Compound & Symmetry & Case & Theory & Remark & Result \\
\hline
Zr3GeO8 & I-42m & Ag substituting for Ge, 1 in 4 & r2SCAN+rVV10 & - & total spin magnetic moment of the cell 1 μB; largest single-site spin moment (m_max) 0.481 μB \\
rock-salt KCl & Fm-3m & neutral Cl vacancy, 32-atom cell & DFT (LDA) & - & total spin magnetic moment of the cell 1 μB; largest single-site spin moment (m_max) 0.184 μB \\
Eu₂SO₆ & C2/c, monoclinic & neutral H interstitial, 36-atom cell & HISS & - & total spin magnetic moment of the cell 49 μB; largest single-site spin moment (m_max) 6.200 μB \\
3R graphite (C) & - & P on a lattice site, 1 in 64 & DFT (LDA) & doubtful & total spin magnetic moment of the cell 0.425 μB; largest single-site spin moment (m_max) 0.034 μB \\
CaMgTi₂O₆ & R3, rhombohedral & neutral Ca vacancy, 40-atom cell & optB86b-vdW & - & total spin magnetic moment of the cell 2 μB; largest single-site spin moment (m_max) 0.429 μB \\
K₃Ag₃Sb₂ & R-3m, rhombohedral & substitutional Ge on the Sb site, 1 in 8 & DFT-r2SCAN & - & total spin magnetic moment of the cell 1 μB; largest single-site spin moment (m_max) 0.253 μB \\
K₂CaMgAs₂ & P-4m2, tetragonal & substitutional Si on the As site, 1 in 8 & PBEsol+D3 & - & total spin magnetic moment of the cell 1 μB; largest single-site spin moment (m_max) 0.517 μB \\
YNi₁₁Si & C2/m, monoclinic & neutral N interstitial, 26-atom cell & DFT-PBEsol & doubtful & total spin magnetic moment of the cell 2.372 μB \\
InYAl₂N₄ & P3m1, trigonal & neutral Y vacancy, under +3% of biaxial strain in the (0001) plane (on the ordered crystal's own axes), 32-atom cell & PBEsol+SOC & doubtful & total spin magnetic moment of the cell 3.002 μB \\
ScAl₅N₆ & P-4m2, tetragonal & neutral Sc vacancy, 48-atom cell & vdW-DF-C09 & - & total spin magnetic moment of the cell 1 μB; largest single-site spin moment (m_max) 0.196 μB \\
Ba₂BiTaO₆ & C2/m, monoclinic & substitutional Cr on the Bi site, 1 in 4 & DFT-r2SCAN & - & total spin magnetic moment of the cell 3 μB; largest single-site spin moment (m_max) 2.574 μB \\
TaVO₅ & P4/nmm, tetragonal & neutral vanadium vacancy, 28-atom cell & DFT-PBEsol & - & total spin magnetic moment of the cell 5 μB \\
Cs₂TeO₂F₄ & C2/m, monoclinic & neutral Cs vacancy, 36-atom cell & DFT-PBEsol & - & total spin magnetic moment of the cell 1 μB; largest single-site spin moment (m_max) 0.150 μB \\
Sc4Al3N7 & Cm & neutral Sc vacancy (site 1 of 4), 42-atom cell & DFT-r2SCAN & doubtful: the moment doesn't fit the electron count, so bands are partly filled on this k-mesh & total spin magnetic moment of the cell 1.277 μB; largest single-site spin moment (m_max) 0.240 μB \\
wurtzstannite Cu₂ZnSiSe₄ & - & substitutional Sb on the Zn site, 1 in 4 & DFT-PBEsol & doubtful: the moment doesn't fit the electron count, so bands are partly filled on this k-mesh & total spin magnetic moment of the cell 0.556 μB; largest single-site spin moment (m_max) 0.147 μB \\
In₇GaGeP₇ & P1, triclinic & far pair & optB86b-vdW & doubtful & total spin magnetic moment of the cell 0.003 μB \\
YSc7N8 & Fm-3m & neutral Sc vacancy (site 1 of 2), 32-atom cell & BEEF-vdW & doubtful & total spin magnetic moment of the cell 0.425 μB; largest single-site spin moment (m_max) 0.053 μB \\
W₂S₃Te & P2/m, monoclinic & neutral Te-on-W antisite defect (next to 5 S and 1 Te), 24-atom cell & r2SCAN+D3(BJ) & doubtful: the moment doesn't fit the electron count, so bands are partly filled on this k-mesh & total spin magnetic moment of the cell 0.591 μB; largest single-site spin moment (m_max) 0.187 μB \\
Hf2Sn2S3Se5 & P3m1 & neutral Hf vacancy (next to 6 Se), 36-atom cell & revTPSS & doubtful: the moment doesn't fit the electron count, so bands are partly filled on this k-mesh & total spin magnetic moment of the cell 1.892 μB; largest single-site spin moment (m_max) 0.198 μB \\
Mg2AgAlTe4 & I-42m & Sb substituting for Te, 1 in 20 & TM & - & total spin magnetic moment of the cell 0.998 μB; largest single-site spin moment (m_max) 0.218 μB \\
K₂LiBO₃ & C2, monoclinic & substitutional Hg on the B site, 1 in 4 & AM05 & - & total spin magnetic moment of the cell 1 μB; largest single-site spin moment (m_max) 0.513 μB \\
Hf₃N₂O₃ & Cm, monoclinic & substitutional Se on the N site (site 1 of 4), 1 in 8 & vdW-DF2 & - & total spin magnetic moment of the cell 1 μB; largest single-site spin moment (m_max) 0.215 μB \\
LaScNiS3 & P21/m & P substituting for S (4-fold site), 1 in 12 & mBEEF & doubtful: the moment doesn't fit the electron count, so bands are partly filled on this k-mesh & total spin magnetic moment of the cell 0.632 μB; largest single-site spin moment (m_max) 0.269 μB \\
chalcopyrite CdGeAs2 & I-42d & Ni substituting for Cd, 1 in 8 & optB88-vdW & doubtful: the moment doesn't fit the electron count, so bands are partly filled on this k-mesh & total spin magnetic moment of the cell 1.1 μB; largest single-site spin moment (m_max) 0.482 μB \\